Simulation summary

According to HSE, Ag2GeSe4Si in Fmm2 has an E_form of -0.30 eV atom⁻¹.
According to r²SCAN, ZrSi2O6 in Cm (on the lattice of ZrTi2O6) (remark: without LO-TO splitting) has a highest optical phonon frequency at Γ of 753 cm⁻¹.
At the r2SCAN-L level, Hf2PdRu in Fm-3m shows an E_form of -0.65 eV atom⁻¹.
Measurements on Pt (Fm-3m) find an electron–phonon coupling constant of 0.6 (empirical, from tunnelling, Tc and specific heat). According to GGA-PBEsol, Pt in Fm-3m has a λ_e-ph of 0.524 and an electron mean free path λ (300 K) of 5.992 nm.